{"formula": "RbPaAs2", "sg": "R-3m", "xc": "hybrid DFT (HSE06)", "computed smallest valence-to-conduction band separation at the same k-point [eV]": 2.01, "computed E_g^SOC [eV]": 1.83}
{"formula": "ZnTiN2", "sg": "P3m1", "xc": "hybrid DFT (HSE06)", "computed smallest valence-to-conduction band separation at the same k-point [eV]": 2.49}
{"formula": "La6WO12", "sg": "R-3", "xc": "hybrid DFT (HSE06)", "computed smallest valence-to-conduction band separation at the same k-point [eV]": 4.63, "computed E_g^SOC [eV]": 4.49}
{"formula": "InSnF5", "sg": "C2/c", "xc": "HSEsol", "computed smallest valence-to-conduction band separation at the same k-point [eV]": 4.30, "computed E_g^SOC [eV]": 4.26, "mass per unit volume [g cm⁻³]": 4.57, "formation energy ΔE_cp relative to the most competing phases [meV/atom]": 21}